When a vacancy on the Si site near the interface of SiO$_2$ and relaxed Si$_{0.75}$Ge$_{0.25}$ (001) (3.8 Å from interface 1 on the Si$_{0.75}$Ge$_{0.25}$ side, at a site with 1 Ge and 3 Si nearest neighbours) is calculated with HSE06 hybrid DFT (remark: one site in one model; one charge is only metastable; includes a wider rearrangement of the stack; the carrier is trapped on other atoms nearby; its rebonding leaves an atom further out short of a bond; the defect moves or rebonds away from this site; this method missed its lab check), the 0/-2 CTL relative to the Si$_{0.75}$Ge$_{0.25}$ VBM is 1.16 eV, the (0/-2) charge transition level below the CBM of Si$_{0.75}$Ge$_{0.25}$ is -0.15 eV, the trap energy E$_T$ − E$_V$ for the 0/-2 transition, with respect to the a-SiO$_2$ valence band is 5.32 eV and the (0/-2) charge transition level below the CBM of amorphous SiO$_2$ is 2.15 eV. We ran r2SCAN meta-GGA on Mg,Ta-codoped polar orthorhombic Hf$_{0.5}$Zr$_{0.5}$O$_2$ (Pca2₁) with 6.25% Mg and 12.5% Ta on the cation sites (stress-free, one Hf$_{13}$Zr$_{13}$Ta$_4$Mg$_2$O$_{64}$ SQS, monodomain, 1 = long axis, 3 = polarization direction with fluorite as the nonpolar reference) (remark: not checked against measurements) and found that its e$_{33}$ is -1.50 C m⁻², its e$_{31}$ is -2.51 C m⁻², its e$_{32}$ is -1.75 C m⁻², its e$_{15}$ is -0.36 C m⁻² and its e$_{24}$ is 0.64 C m⁻². We ran LAK on r2SCAN geometries on GaSb:Sn (F-43m, N_Sn = 5.5×10²⁰ cm⁻³, 3.12% of Sb sites) (ordered doping with neutral centers, lattice parameters constrained to undoped r2SCAN+rVV10 values, excluding spin-orbit coupling) (remark: not checked against measurements) and found that its free-hole count per dopant is 1. When a V_O defect in the vicinity of the polar-face 4H-SiC/nitrided SiO$_2$ interface (0.4 Å into the amorphous SiO2 from interface 1, the Si face, (0001), of 4H-SiC against nitrided SiO2, total charge 0, reaction: Si-Si + NH3 → Si-NH2 + H-Si) is calculated with RPBE (remark: one path at one site in one model; an end point may not be fully relaxed; may include a change elsewhere in the stack; the path dips below its start; not checked against measurements), the E$_{IS}$ − E(site⁰) − E(NH$_3$, gas) is 0.62 eV. We ran rev-vdW-DF2 on solid Sn(C12H28NP2SeTe)2 (C12H28NP2SeTe has SMILES CC(C)P(=[Se])(N=P([Te-])(C(C)C)C(C)C)C(C)C) (molecular solid, P21/c, 4 f.u. per primitive cell) (remark: this method missed its lab check on differences between like compounds; this functional's sublimation energies depend on the pseudopotentials) and found that its ΔE$_{sub}$ (static, no vibrations) is 218.1 kJ/mol, its heat of sublimation at 298 K (approximated as static energy − 2RT) is 213.2 kJ/mol, its ΔE (crystal → unrelaxed gas-phase molecules) is 228.1 kJ/mol and its negative of the intramolecular strain energy in the crystal is -10.0 kJ/mol. We ran r2SCAN meta-GGA on P on N's site next to interstitial Ga in wurtzite GaN (P63mc) (charge +3, Cs symmetry) and found that its mean separation of the defect's phosphorus atom from 4 neighbouring gallium atoms is 2.260 Å and its total spin moment m$_{spin}$ is 0 Bohr magnetons. We ran r2SCAN meta-GGA on indium(III) arsenide (F-43m, no. 216) (under [111] uniaxial compressive stress) (remark: past the first instability in r2SCAN) and found that its transverse strain perpendicular to the loading direction and to [1-10] at 20% compressive strain is 6.1 %, its transverse strain perpendicular to the loading direction and to [1-10] at 22% compressive strain is 6.9 %, its transverse strain perpendicular to the loading direction and to [1-10] at 24% compressive strain is 7.6 % and its transverse strain perpendicular to the loading direction and to [1-10] at 26% compressive strain is 8.6 %. We ran r2SCAN+rVV10//rev-vdW-DF2 on H transfer from adsorbed CH$_3$CH$_2$OH to the surface, leaving adsorbed CH$_3$CHOH, on Ir(111) already bearing 1.9 MeCp ligands per square nanometer (surface cell area 1.61 nm²) (remark: the same calculation in rev-vdW-DF2 missed its lab check on clean surfaces' barriers) and found that its E$_a$ from the adsorbed reactant is 0.65 eV and its reverse barrier height, E$_b$,rev, from products at infinite separation on the surface is 0.94 eV.